Simulation summary

crystal & symmetry & theory & remark & result \\
\hline
Cd$_2$Zn$_5$Te$_7$ & R3m & Stillinger-Weber (force field) & - & elastic tensor component C$_{44}$ 17.13 GPa; ν$_H$ 0.319; polycrystalline P-wave velocity 3.673 km/s; S-wave velocity of the polycrystalline material 1.893 km/s; θ$_D$ from the mean sound velocity 203.3 K \\
Zn3S2Te & I-4m2 & PET-OMat-S (machine-learned potential) & - & elastic tensor component C$_{44}$ 33.12 GPa; ν$_H$ 0.297; polycrystalline P-wave velocity 4.459 km/s; S-wave velocity of the polycrystalline material 2.395 km/s; θ$_D$ from the mean sound velocity 279.4 K \\
Zr$_2$CrAu & Fm-3m & HSE12s & doubtful: a missing or small moment may come from starting with too little spin, or none & elastic tensor component C$_{44}$ 41.64 GPa \\
Pt$_2$Zn$_2$Si & P-3m1 & SevenNet-0 (machine-learned potential) & - & elastic tensor component C$_{44}$ 36.34 GPa; ν$_H$ 0.421; polycrystalline P-wave velocity 4.042 km/s; S-wave velocity of the polycrystalline material 1.496 km/s; θ$_D$ from the mean sound velocity 199.8 K \\
Nb$_3$Ti$_3$Ge$_2$Si & P-62m & PET-OMat-S (machine-learned potential) & - & elastic tensor component C$_{44}$ 100.8 GPa; ν$_H$ 0.275; polycrystalline P-wave velocity 6.386 km/s; S-wave velocity of the polycrystalline material 3.558 km/s; θ$_D$ from the mean sound velocity 464.3 K \\
HfZn$_3$ & Pm-3m & DFT-PBEsol & - & elastic tensor component C$_{44}$ 81.93 GPa; directionally averaged bare plasma frequency 5.299 eV; ⟨ρλ⟩ (orientational average) 9.873 10⁻¹⁶ Ω m²; ν$_H$ 0.311; polycrystalline P-wave velocity 4.267 km/s; S-wave velocity of the polycrystalline material 2.237 km/s \\
HfTeF$_2$ & R3m & PET-MAD-S 1.6 (machine-learned potential) & - & elastic tensor component C$_{44}$ 44.50 GPa; ν$_H$ 0.335; polycrystalline P-wave velocity 4.241 km/s; S-wave velocity of the polycrystalline material 2.113 km/s; θ$_D$ from the mean sound velocity 278.2 K \\
KHI2 & R-3m & vdW-DF2 & doubtful: it relaxed to a cell whose proportions differ from the given one's by over 8% & elastic tensor component C$_{44}$ -2.00 GPa \\
LaAuSi & P6$_3$/mmc & MACE-MPA-0 (machine-learned potential) & - & elastic tensor component C$_{44}$ 35.57 GPa; ν$_H$ 0.262; polycrystalline P-wave velocity 3.699 km/s; S-wave velocity of the polycrystalline material 2.101 km/s; θ$_D$ from the mean sound velocity 242.6 K \\
HgZn5S6 & P3m1 & Stillinger-Weber (force field) & - & elastic tensor component C$_{44}$ 20.98 GPa; ν$_H$ 0.367; polycrystalline P-wave velocity 4.744 km/s; S-wave velocity of the polycrystalline material 2.176 km/s; θ$_D$ from the mean sound velocity 266.2 K \\
Ca3AgMg2 & P4/mmm & MACE-MPA-0 (machine-learned potential) & - & elastic tensor component C$_{44}$ 22.89 GPa; ν$_H$ 0.259; polycrystalline P-wave velocity 4.196 km/s; S-wave velocity of the polycrystalline material 2.393 km/s; θ$_D$ from the mean sound velocity 256.7 K \\
FeCo$_2$Pt & P4/mmm & HISS & doubtful: it relaxed to a cell whose proportions differ from the given one's by over 8% & elastic tensor component C$_{44}$ 83.40 GPa; largest atomic spin magnetic moment 3.504 μB \\